{"compound": "Ta2Al", "space_group": "I41/amd", "system": "neutral N interstitial, 24-atom cell", "method": "BEEF-vdW", "density of states within about 0.4 eV of the Fermi level [states/eV per atom]": 0.526}
{"compound": "Hf4ZrSe10", "space_group": "C2/m", "system": "sheet, 1 layer", "method": "rVV10", "cleavage energy [J/m²]": 0.38}
{"compound": "Nb1 Ni1 Ti1", "space_group": "Ima2", "system": "(010) surface, 9.1 Å slab", "method": "DFT-HSE06", "remark": "doubtful: it includes the strain energy of another functional's geometry", "surface energy [J/m²]": 2.41}
{"compound": "Ca2Pd3", "space_group": "P4/mbm", "system": "(100) surface, 10.5 Å film", "method": "DFT-PBEsol", "density of states within about 0.2 eV of the Fermi level [states/eV per atom]": 0.369}
{"compound": "Br4 I2 K2 Te1", "space_group": "C2/m", "system": "(001) surface, 19.3 Å slab", "method": "DFT-r2SCAN", "electron affinity [eV]": 4.00}
{"compound": "Ir4 Zn5", "system": "thin (110)-oriented layer, approx. thickness: 11 Å, orientation: {100} (parent cubic basis), substitution: Li for outermost Zn", "method": "DFT-r2SCAN", "density of states within about 0.2 eV of the Fermi level [states/eV per atom]": 0.936}
{"compound": "Ag1 Ge2 Pd1 Pt4", "space_group": "Cm", "method": "DFT-r2SCAN", "density [g/cm³]": 15.16, "mean distance to the nearest neighbour [Å]": 2.488, "mean distance from Pd to its 13 nearest neighbours [Å]": 2.882, "mean distance from Ag to its 13 nearest neighbours [Å]": 2.866}
{"compound": "Sc3As2S", "space_group": "Immm", "method": "r2SCAN+rVV10", "density of states within about 0.2 eV of the Fermi level [states/eV per atom]": 0.287}
{"compound": "orthorhombic CaFeO3", "system": "(100) surface, 10.5 Å slab", "method": "SevenNet-l3i5 (machine-learned potential)", "surface energy [J/m²]": 0.75}
{"compound": "Al4 As2 Ga3 Sb5", "space_group": "P1", "system": "neutral Sb_As (site 2 of 2), 28-atom supercell, referenced to the pure elements", "method": "PBEsol+D3(BJ)", "remark": "doubtful: it includes the strain energy of another functional's geometry", "formation energy [eV]": 0.29}
{"compound": "Hf1 Se3 Te1 Zr1", "space_group": "C2/m", "system": "neutral Va_Se (next to 2 Hf and 1 Zr), supercell of 36 atoms", "method": "DFT-PBEsol", "largest spin moment on one atom [μB]": 0.000}
{"compound": "B2 Ir1 Ni3", "space_group": "C2/m", "system": "(001) surface, 12.0 Å slab", "method": "DFT-r2SCAN", "surface energy [J/m²]": 2.27}
{"compound": "Al1 W1", "space_group": "Fd-3m", "system": "(110) surface, 8.8 Å slab", "method": "DFT-HSE06", "density of states within about 0.2 eV of the Fermi level [states/eV per atom]": 0.414}
{"compound": "Ag2 Al1 Zn5", "space_group": "I4/mmm", "system": "neutral Va_Ag, supercell of 32 atoms", "method": "DFT-HSE06", "density of states within about 0.4 eV of the Fermi level [states/eV per atom]": 0.250}
{"compound": "NiAs-type TiSe", "system": "Ag_Ti, 1 out of 18", "method": "DFT-HSE06", "substitution energy [eV]": 2.64}
{"compound": "Al2 Hf1 Ir1", "space_group": "Cmcm", "system": "Ni_Ir, 1 out of 8", "method": "HSEsol", "density of states within about 0.4 eV of the Fermi level [states/eV per atom]": 0.314}
{"compound": "Pb1 Se2", "space_group": "Pa-3", "system": "(110) surface, 5.1 Å slab", "method": "DFT-PBEsol", "ionization potential [eV]": 4.74}
{"compound": "Co3 Ru2", "space_group": "C2/m", "method": "r2SCAN+rVV10", "density of states within about 0.2 eV of the Fermi level [states/eV per atom]": 0.940, "spin polarisation near the Fermi level [%]": -2.37, "largest spin moment on one atom [μB]": 2.001}
{"compound": "Fe5Pt4Ni", "space_group": "Pmmm", "method": "DFT-r2SCAN", "density of states within about 0.2 eV of the Fermi level [states/eV per atom]": 0.585, "spin polarisation near the Fermi level [%]": -47.56, "largest spin moment on one atom [μB]": 3.171}
{"compound": "BaPdGa", "space_group": "P63/mmc", "method": "rev-vdW-DF2", "bulk modulus [GPa]": 48}
{"compound": "C1 Ge6 Si5 Sn2", "space_group": "P1", "system": "neutral Si_Sn (site 2 of 2), 28-atom supercell, referenced to the pure elements", "method": "DFT-r2SCAN", "remark": "doubtful: it includes the strain energy of another functional's geometry", "formation energy [eV]": -0.49}
{"compound": "Po1 Sr1", "space_group": "Fm-3m", "method": "rev-vdW-DF2", "shear modulus (Hill average) [GPa]": 20.27, "Young's modulus (Hill average) [GPa]": 49.96, "elastic constant C11 [GPa]": 75.84, "elastic constant C12 [GPa]": 8.75, "elastic constant C44 [GPa]": 14.29, "Poisson's ratio (Hill average)": 0.232}
{"compound": "Cs4 Fe2 O5", "space_group": "C2/c", "method": "DFT-PBEsol", "remark": "not the ground state", "largest spin moment on one atom [μB]": 3.538}
{"compound": "Sc2AuAg3", "space_group": "P4mm", "method": "DFT-HSE06", "density of states within about 0.4 eV of the Fermi level [states/eV per atom]": 0.312}